With optB88-vdW//rev-vdW-DF2, we obtain for the surface step Co(CH3N(CH3)CH2CHN(CH3)CH3)Cl2* → CoCl2* + CH3N(CH3)CH2CHN(CH3)CH3* on the Co(0001) surface (remark: this method puts whole depositions too far uphill) a ΔrE for separately adsorbed species of -0.65 eV.
Calculations on the bond scission of adsorbed PH2 that gives PH* and H* on rhodium (100) with rev-vdW-DF2 (remark: not checked against measurements) yield a ΔrE for separately adsorbed species of -1.47 eV.
Calculations on *CH3CHC → *CH2CHC + *H on the Si/Ti-terminated Ti5Si3(0001) facet with r2SCAN+rVV10//rev-vdW-DF2 (remark: not checked against measurements; run without spin, with rev-vdW-DF2's change with spin added; the program warned about an electronic state) yield a ΔrE for separately adsorbed species of -1.05 eV.
Calculations on the etch step ClF3(g) → ClF2 (on 1 Si) + F (on 1 Si) (ClF3 breaking its Cl-F bond) on clean Si(111) (2×2) surface with adatoms and rest atoms (1.54 nm² cell) with RPBE//r2SCAN+rVV10 (remark: not checked against measurements) yield a reaction energy from the separated reactants to the product of -5.77 eV.